the reaction Mo((CH3)3CN)2(N(CH3)2)2* → Mo((CH3)3CN)(N(CH3)2)2* + (CH3)3CN* on Mo(110) by harmonic transition-state theory on rev-vdW-DF2 (remark: this method missed its lab check on barriers) → log10 of the forward rate constant in s⁻¹ (200 °C) 8.7, log10 of the forward rate constant in s⁻¹ (300 °C) 9.6, log10 of the forward rate constant in s⁻¹ (400 °C) 10.3, log10 of the backward rate constant in s⁻¹ (300 °C, per site at unit coverages) -6.8, log10 of the reaction probability per collision from the gas (300 °C) 0.0
elementary step CCN* + * → C2* + N* on Ru(101̄5) by harmonic transition-state theory on optB88-vdW//rev-vdW-DF2 (remark: the same calculation in rev-vdW-DF2 missed its lab check on barriers) → log10 of the forward rate constant in s⁻¹ (200 °C) -2.8, log10 of the forward rate constant in s⁻¹ (300 °C) -0.1, log10 of the forward rate constant in s⁻¹ (400 °C) 1.8, log10 of the backward rate constant in s⁻¹ (300 °C, per site at unit coverages) -7.9
dissociation of adsorbed CH₃NH₂ into adsorbed CH₃NH and H on the Hf/N-terminated HfN(100) surface by harmonic transition-state theory on RPBE//rev-vdW-DF2 (remark: the program warned about an electronic state; the barrier may be too low, as DFT didn't follow the whole path) → log10 of the forward rate constant in s⁻¹ (200 °C) 2.9, log10 of the forward rate constant in s⁻¹ (300 °C) 4.6, log10 of the forward rate constant in s⁻¹ (400 °C) 5.9, log10 of the backward rate constant in s⁻¹ (300 °C, per site at unit coverages) 0.2, log10 of the reaction probability per collision from the gas (300 °C) -7.5
the reaction TiF4* + H* → TiF3* + HF* on Si-terminated C49-TiSi2(021) (axes a < c < b) by harmonic transition-state theory on optB88-vdW//rev-vdW-DF2 (remark: the same calculation in rev-vdW-DF2 missed its lab check on barriers; only an estimate, as no saddle converged) → log10 of the forward rate constant in s⁻¹ (200 °C, per site at unit coverages) -6.3, log10 of the forward rate constant in s⁻¹ (300 °C, per site at unit coverages) -2.9, log10 of the forward rate constant in s⁻¹ (400 °C, per site at unit coverages) -0.5
N atom transfer from adsorbed CH₃C(CH₂)N to the Al-terminated θ-CuAl₂(001) surface, leaving CH₃CCH₂* by harmonic transition-state theory on rev-vdW-DF2 (remark: this method missed its lab check on barriers) → log10 of the forward rate constant in s⁻¹ (200 °C) 1.6, log10 of the forward rate constant in s⁻¹ (300 °C) 3.5, log10 of the forward rate constant in s⁻¹ (400 °C) 4.9, log10 of the backward rate constant in s⁻¹ (300 °C, per site at unit coverages) -0.6
the reaction Ni(CO)3* → Ni(CO)2* + CO* on Ni-terminated δ-Ni2Si(100) (axes b < a < c) by harmonic transition-state theory on RPBE//rev-vdW-DF2 → log10 of the forward rate constant in s⁻¹ (200 °C) 10.2, log10 of the forward rate constant in s⁻¹ (300 °C) 10.7, log10 of the forward rate constant in s⁻¹ (400 °C) 11.1, log10 of the backward rate constant in s⁻¹ (300 °C, per site at unit coverages) 7.4
the reaction Ir(MeCp)(chd)* → Ir(cyclo[CH2CHCHCHCHCH])(MeCp)* + H* on Ir(111) precovered with 7.4 O per nm², 1.61 nm² cell, chd: 1,3-cyclohexadiene by harmonic transition-state theory on r2SCAN+rVV10//rev-vdW-DF2 (remark: the same calculation in rev-vdW-DF2 missed its lab check on clean surfaces' barriers; an adsorbed state may be short-lived; may be too fast, as any rise to the separated fragments isn't counted) → log10 of the forward rate constant in s⁻¹ (200 °C) 10.2, log10 of the forward rate constant in s⁻¹ (300 °C) 10.7, log10 of the forward rate constant in s⁻¹ (400 °C) 11.1
*CH₃C(N)CH₂O + *O → *CH₃C(N)CHO + *OH on Cu(111) by harmonic transition-state theory on rev-vdW-DF2 (remark: this method missed its lab check on barriers) → log10 of the forward rate constant in s⁻¹ (200 °C, per site at unit coverages) 6.1, log10 of the forward rate constant in s⁻¹ (300 °C, per site at unit coverages) 7.2, log10 of the forward rate constant in s⁻¹ (400 °C, per site at unit coverages) 8.0, log10 of the backward rate constant in s⁻¹ (300 °C, per site at unit coverages) 3.1
dissociation of cyclo[CH₂CH₂CH₂CH₂CH₂CH₂]* into cyclo[CH₂CH₂CH₂CH₂CH₂CH]* and H* on the Ru/Si-terminated (110) slab of CsCl-type RuSi by harmonic transition-state theory on rev-vdW-DF2 (remark: this method missed its lab check on barriers) → log10 of the forward rate constant in s⁻¹ (200 °C) 2.3, log10 of the forward rate constant in s⁻¹ (300 °C) 4.0, log10 of the forward rate constant in s⁻¹ (400 °C) 5.3, log10 of the backward rate constant in s⁻¹ (300 °C, per site at unit coverages) 8.4, log10 of the reaction probability per collision from the gas (300 °C) -6.7
dissociation of adsorbed CH₂CHCCH into adsorbed CH₂CHCC and H on the Al/Rh-terminated RhAl(110) surface by harmonic transition-state theory on RPBE//rev-vdW-DF2 → log10 of the forward rate constant in s⁻¹ (200 °C) 5.3, log10 of the forward rate constant in s⁻¹ (300 °C) 6.9, log10 of the forward rate constant in s⁻¹ (400 °C) 8.1, log10 of the backward rate constant in s⁻¹ (300 °C, per site at unit coverages) 6.8, log10 of the reaction probability per collision from the gas (300 °C) -1.9
Ni(CH₂CHCH₂)₂* + H* → Ni(CH₂CHCH₂)* + CH₃CHCH₂* step on the (110) surface of NiAl with mixed Al/Ni termination by harmonic transition-state theory on RPBE//rev-vdW-DF2 → log10 of the forward rate constant in s⁻¹ (200 °C, per site at unit coverages) 8.6, log10 of the forward rate constant in s⁻¹ (300 °C, per site at unit coverages) 9.6, log10 of the forward rate constant in s⁻¹ (400 °C, per site at unit coverages) 10.4, log10 of the backward rate constant in s⁻¹ (300 °C, per site at unit coverages) 0.1
surface decomposition of CH₂N* to CH₂* + N* on the Si termination of NbSi₂(101̄2) by harmonic transition-state theory on RPBE//rev-vdW-DF2 (remark: the surface itself rearranges) → log10 of the forward rate constant in s⁻¹ (200 °C) 3.8, log10 of the forward rate constant in s⁻¹ (300 °C) 5.4, log10 of the forward rate constant in s⁻¹ (400 °C) 6.5, log10 of the backward rate constant in s⁻¹ (300 °C, per site at unit coverages) 0.9
decomposition of adsorbed Ta(NH₃)I₅ to adsorbed Ta(NH₃)I₄ and adsorbed I on the nitrogen-terminated (101̄1) face of ε-TaN by harmonic transition-state theory on RPBE//rev-vdW-DF2 → log10 of the forward rate constant in s⁻¹ (200 °C) 12.3, log10 of the forward rate constant in s⁻¹ (300 °C) 12.3, log10 of the forward rate constant in s⁻¹ (400 °C) 12.3, log10 of the backward rate constant in s⁻¹ (300 °C, per site at unit coverages) -13.1
elementary step CH₂C* + * → CHC* + H* on Pt(111) by harmonic transition-state theory on rev-vdW-DF2 (remark: this method missed its lab check on barriers) → log10 of the forward rate constant in s⁻¹ (200 °C) -0.7, log10 of the forward rate constant in s⁻¹ (300 °C) 1.8, log10 of the forward rate constant in s⁻¹ (400 °C) 3.6, log10 of the backward rate constant in s⁻¹ (300 °C, per site at unit coverages) 7.4
the reaction H2O* → OH* + H* on W(110) by harmonic transition-state theory on RPBE//rev-vdW-DF2 → log10 of the forward rate constant in s⁻¹ (200 °C) 7.5, log10 of the forward rate constant in s⁻¹ (300 °C) 8.4, log10 of the forward rate constant in s⁻¹ (400 °C) 8.9, log10 of the backward rate constant in s⁻¹ (300 °C, per site at unit coverages) -0.9, log10 of the reaction probability per collision from the gas (300 °C) -4.4
reaction Mo((CH3)3CN)2(N(CH3)2)* → Mo((CH3)3CN)(N(CH3)2)* + (CH3)3CN* on Mo/N-terminated β-Mo2N(001) by harmonic transition-state theory on r2SCAN+rVV10//rev-vdW-DF2 (remark: the same calculation in rev-vdW-DF2 missed its lab check on barriers; the program warned about an electronic state; the barrier may be too low, as DFT didn't follow the whole path) → log10 of the forward rate constant in s⁻¹ (200 °C) 1.7, log10 of the forward rate constant in s⁻¹ (300 °C) 3.7, log10 of the forward rate constant in s⁻¹ (400 °C) 5.1, log10 of the backward rate constant in s⁻¹ (300 °C, per site at unit coverages) 3.0